First-principles data

## Rb2ZrClI3Br2 (Cm)
r2SCAN results
average nearest-neighbor distance around Rb (CN = 10): 3.858 Å